compound  system  theory  result
P42/nmc-phase HfO₂ (tetragonal)  in-plane lattice fixed to the polar phase's (001) plane at -3% biaxial strain, most stable orientation of this phase  r2SCAN+rVV10  mean Born effective charge of Hf 5.28 e; mean Born effective charge of O -2.64 e
polar orthorhombic (Pca21) Hf0.5Zr0.5O2  (111) film at +2% biaxial strain, one quasi-random Hf16Zr16O64 cell  r2SCAN+rVV10  mean Born effective charge of Hf 5.25 e; mean Born effective charge of Zr 5.33 e; mean Born effective charge of O -2.64 e
polar orthorhombic (Pca21) Hf0.75Zr0.25O2 with uncompensated vacancies on 3.12% of the O sites  stress-free, one quasi-random Hf24Zr8O62 cell  r2SCAN+rVV10  mean Born effective charge of Hf 5.25 e; mean Born effective charge of Zr 4.92 e; mean Born effective charge of O -2.67 e
polar orthorhombic (Pca21) Hf0.5Zr0.5O2 with S on 3.12% of the anion sites  0 GPa, Hf₁₆Zr₁₆O₆₂S₂ quasirandom supercell, single configuration  r2SCAN+rVV10  mean Born effective charge of Hf 5.23 e; mean Born effective charge of Zr 5.35 e; mean Born effective charge of O -2.67 e; mean Born effective charge of S -1.94 e